transition-state theory on RPBE//r2SCAN+rVV10 run on (2×1)-reconstructed Si(100) surface with each dimer atom capped by a single H, etch step (*Si)2(*SiH)SiH + HCl(g) → (*Si)2SiHCl + *SiH2 (HCl breaking the Si-Si dimer bond; biaxially strained by +2%), 1.23 nm² cell (remark: r2SCAN+rVV10 missed its lab check on barriers) finished: log10 of the reaction rate per free site in s⁻¹ from the gas phase at 1 Torr and 25 °C = -23.6, log10 of the reaction rate per free site in s⁻¹ from the gas phase at 1 Torr and 250 °C = -12.1, log10 of the reaction rate per free site in s⁻¹ from the gas phase at 1 Torr and 600 °C = -5.8
transition-state theory on HSE06-D3(BJ)//r2SCAN+rVV10 with a ωB97M-V cluster correction run on α-cristobalite SiO2(101) at a hydroxyl coverage of 4.9 nm⁻² (one OH per silanol Si), reaction O-H* + Si2H6 → O-SiH2(SiH3)* + H2 (first ligand exchange), 1.63 nm² cell (remark: r2SCAN+rVV10 missed its lab check on barriers) finished: log10 of the reaction rate per free site (s⁻¹) from the gas phase at 1 Torr and 100 °C = -16.6, log10 of the reaction rate per free site (s⁻¹) from the gas phase at 1 Torr and 200 °C = -12.8, log10 of the reaction rate per free site (s⁻¹) from the gas phase at 1 Torr and 300 °C = -10.3, log10 of the reaction rate per free site (s⁻¹) from the gas phase at 1 Torr and 400 °C = -8.5, log10 of the first-order rate constant in s⁻¹ for barrier crossing from the adsorbed state at 100 °C = -11.2, log10 of the first-order rate constant in s⁻¹ for barrier crossing from the adsorbed state at 200 °C = -6.5
transition-state theory on RPBE//r2SCAN+rVV10 run on otherwise hydrogen-covered silicon (001)-(2×1) surface with SB steps in the rebonded configuration, reaction Si2H6(g) → Si2H5* + H* (dissociative adsorption; Si2H5 goes to the Ge atom and H to the Si atom) at two neighbouring rebonded atoms at a step's foot (bare Si and bare Ge), 4.73 nm² cell (remark: r2SCAN+rVV10 missed its lab check on barriers) finished: log10 of the reaction rate per free site in s⁻¹ from the gas at 1 Torr and 400 °C = 1.6, log10 of the reaction rate per free site in s⁻¹ from the gas at 1 Torr and 600 °C = 1.7, log10 of the reaction rate per free site in s⁻¹ from the gas at 1 Torr and 800 °C = 1.8, log10 of the reaction rate per free site in s⁻¹ from the gas at 1 Torr and 1000 °C = 1.9